When H at the Ru/TiN coincidence phase boundary, (0001) plane of Ru against the N-terminated (111) plane of TiN (energetically preferred site, 1.01 nm² of interface per solute atom, 16:13 surface cells matched at 13.9°, mismatch strain of 0.3% and 0.3% taken up by TiN) is calculated with r2SCAN (remark: an idealized interface, with no sites tried inside the TiN), the net Bader charge of the H solute is -0.24 e.